At the r2SCAN level, the Mössbauer signal from 193Ir nuclei in IrSrIO₆ [#149] shows a quadrupole splitting (Ir) of 0.48 mm/s, a field gradient Vzz (Ir) of 3.09 ×10²¹ V/m² and a field gradient's asymmetry (Ir) of 0.00.

According to r2SCAN, Sr₅Si₂Sb [#140] has a nearest neighbours (Si–Si) of 2.55 Å, a nearest neighbours (Sr–Si) of 3.23 Å and a nearest neighbours (Sr–Sb) of 3.51 Å.

According to HSE06, F_{Te} in Ga₂CuAgTe₂Se₂ [#5] has a transition level above valence band (+1/-1) of 0.58 eV and a transition level below conduction band (+1/-1) of 0.61 eV.

According to r2SCAN, Sr₃LaC₂N₄F₅ [#8] has a rms displacement at 298 K (Sr, a) of 0.088 Å, a rms displacement at 298 K (Sr, b) of 0.093 Å, a rms displacement at 298 K (Sr, c) of 0.091 Å, a rms displacement at 298 K (La, a) of 0.077 Å, a rms displacement at 298 K (La, b) of 0.080 Å and a rms displacement at 298 K (La, c) of 0.077 Å.